{"formula": "α-gallium nitride", "case": "Ca–In defect pair (Ca_{Ga}–In_{Ga}), charge +1, spin 1, about Cs symmetry, nucleus: N with 3 Ga at 1.96 to 1.99 Å and 1 Ca at 2.26 Å, with the most spin, mean of 2 alike", "xc": "r2SCAN on HSE06 geometries", "e²Qq/h (¹⁴N) [MHz]": 2.11, "net spin within the atom's Voronoi cell [electrons]": 0.567}
{"formula": "CO adsorbed on Al-terminated RuAl(100) precovered with 11.2 CO per nm²", "case": "1.07 nm² surface supercell", "xc": "r2SCAN+rVV10//rev-vdW-DF2", "remark": "the same calculation in rev-vdW-DF2 missed its lab check on clean surfaces", "adsorption energy E_ads (negative = bound) [eV]": -0.08}
{"formula": "amorphous In-Ga oxide (In:Ga = 1:1)", "case": "O atom (bonded to 2 In and 1 Ga; 2.63 Å from the defect) at an O vacancy with one H 3.2 Å away (charge -1; as H on metal; the missing O was bonded to 3 In and 1 Ga; the metals nearest to the vacant site are Ga at 1.7 Å, In at 1.8 Å, In at 2.5 Å, Ga at 3.6 Å and Ga at 3.7 Å)", "xc": "r²SCAN", "remark": "not checked against measurements; a learned potential made the glass; metals trap two of the electrons, and in HSE06 such forms are almost never as stable as charge +1; without the cell's charged background, about 0.2 eV higher per unit of positive charge; with the core hole its sign may differ", "initial-state O 1s core-level binding energy shift relative to the O average in the defect-free film [eV]": 0.09, "initial-state O 1s core-level shift (CLS) from the same atom's binding energy in the pristine structure [eV]": 0.31}
{"formula": "titanium aluminum carbide (Ti2AlC)", "sg": "P6_3/mmc", "case": "He_{i} migration, highest-D direction, (001) in-plane", "xc": "r2SCAN+rVV10 + harmonic transition-state theory on rescaled r2SCAN geometries and vibrations", "remark": "not checked against measurements", "base-10 logarithm of the diffusivity D (m²/s) at 100 °C": -12.6, "base-10 logarithm of the diffusivity D (m²/s) at 400 °C": -9.9, "base-10 logarithm of the diffusivity D (m²/s) at 800 °C": -8.7, "diffusion E_a (local Arrhenius slope, 400 °C) [eV]": 0.44, "log10 of the diffusion pre-exponential factor D_0 (m²/s) at 400 °C": -6.6}